Computed values

Crystal	System	Method	Remark	Result
splitting of SiICH$_3$* into CH$_3$* and SiI* on the tetragonal MoSi$_2$(112) surface with silicon as the outermost layer	-	rev-vdW-DF2	not checked against measurements; the surface itself rearranges	reaction energy with each species adsorbed separately -0.16 eV
cleavage of hydrogen from surface-bound C$_2$H$_5$, with C$_2$H$_4$ and H both staying adsorbed, on TaSi$_2$(10$\bar{1}$2) terminated by silicon	-	RPBE//rev-vdW-DF2	not checked against measurements	reaction energy with each species adsorbed separately 0.50 eV
Al(CH$_3$)$_3$Cl* + Rh(PF$_3$)$_2$* → Rh(CH$_3$)(PF$_3$)$_2$* + Al(CH$_3$)$_2$Cl* on Rh(211)	-	r2SCAN+rVV10//rev-vdW-DF2	this method puts whole depositions too far uphill; a pose with a barely broken bond is lower; the slab's lower magnetic state isn't used	reaction energy with each species adsorbed separately -1.08 eV
bare Mo(110) surface	reaction GaMe3 → GaMe2* + Me* (GaMe3 = trimethylgallium) at a full inhibitor layer of aniline (bound by aniline → C6H6N* + ½ H2; 2.6 per nm²), less one molecule per cell,, A = 1.54 nm² per cell	r2SCAN+rVV10	not checked against measurements	reaction energy before product desorption, relative to the separated reactants -2.41 eV
reaction Co(tmeda)Cl* → Co(tmeda)* + Cl* on Co/Si-terminated CoSi(100)	tmeda: tetramethylethylenediamine	RPBE//rev-vdW-DF2	this method puts whole depositions too far uphill	reaction energy with each species adsorbed separately 0.33 eV
the reaction SiH3CH3* → SiH2CH3* + H* on Ni/Si-terminated NiSi(111)	-	r2SCAN+rVV10//rev-vdW-DF2	not checked against measurements	reaction energy with each species adsorbed separately -1.39 eV
silicon (100) surface, 2×1 dimer reconstruction, with one hydrogen atom on each dimer atom	reaction Si-H* + Ru(C6H6)(chd) → Si-Ru(chd)(C6H6·H)* (Ru(C6H6)(chd) = (benzene)(1,3-cyclohexadiene)ruthenium), A = 1.18 nm² per cell	rev-vdW-DF2//r2SCAN+rVV10	not checked against measurements	reaction energy before product desorption, relative to the separated reactants -0.59 eV
a-InGaZnO$_4$ with 6.9 OH/nm²	reaction O-H* + O-MoF5* → (O)2MoF4* + HF (later ligand exchange; following O-H* + MoF6 → O-MoF5* + HF; the grafted Mo is bonded to one O and one OH of the surface), A = 1.16 nm² per surface cell	HSE06-D3(BJ)//r2SCAN+rVV10	not checked against measurements; one patch of a glass that a learned potential made	reaction energy to the separated products 0.82 eV; reaction energy to the separated products at the best site found 0.42 eV; ΔE$_{rxn}$ (adsorbed products, before desorption) 0.44 eV; desorption energy of the volatile product 0.38 eV
dissociation of TaCl$_4$* into TaCl$_3$* and Cl* on N-terminated ε-TaN(10$\bar{1}$1)	-	RPBE//rev-vdW-DF2	this method puts whole depositions too far uphill	reaction energy with each species adsorbed separately -0.79 eV
otherwise H-terminated GaN(0001) slab with its in-plane lattice constants strained by +3.0%	reaction NH2* + H* → NH3(g) (recombinative desorption) at two neighbouring top atoms (Ga-NH2 and Ga-H), three out of four top-layer atoms carry H, 1.11 nm² simulation cell	r2SCAN+rVV10	not checked against measurements	reaction energy to the separated products 2.59 eV; ΔE$_{rxn}$ (adsorbed products, before desorption) 0.74 eV; desorption energy of the volatile product 1.85 eV
a-SiO$_2$ with 4.1 OH/nm²	reaction O-H* + O-WCl4* → (O)2WCl3* + HCl (later ligand exchange; following O-H* + WCl5 → O-WCl4* + HCl; the grafted W is bonded to one O and one OH of the surface), A = 1.45 nm² per surface cell	r2SCAN+rVV10	not checked against measurements; one patch of a glass that a learned potential made	reaction energy to the separated products 1.07 eV; reaction energy to the separated products at the best site found 0.93 eV; ΔE$_{rxn}$ (adsorbed products, before desorption) 0.66 eV; desorption energy of the volatile product 0.41 eV
elementary step TiI$_2$(ads) + H(ads) → TiI(ads) + HI(ads) on the Al-terminated (110) surface of Al$_3$Ti	-	rev-vdW-DF2	this method puts whole depositions too far uphill	reaction energy with each species adsorbed separately 2.00 eV